tetragonal CuScO2 (space group P4/mmm, No. 123), at a pressure of 12 GPa | PBE | lattice parameter a 3.807 Å | c-axis lattice parameter 2.771 Å | theoretical density 5.809 g/cm3 | mean nearest-neighbor separation 2.016 Å | average distance from the Sc site to its 8 nearest neighbors 2.354 Å
rhombohedral perovskite GaLaO3, (0001) plane strained biaxially by -1.2% | PBE | lattice parameter a 5.528 Å | c-axis lattice parameter 13.57 Å | theoretical density 7.121 g/cm3 | mean nearest-neighbor separation 2.071 Å | minimum first-shell distance around La 2.400 Å | maximum first-shell bond length around lanthanum 2.400 Å; vs measured: unstrained GaLaO3 (high-temperature, LaAlO3 type, R-3c): a = 5.579, c = 13.54 Å (high-temperature phase, hexagonal axes); unstrained GaLaO3 (perovskite, Pnma): density = 7.208 g/cm³ (from unit-cell volume)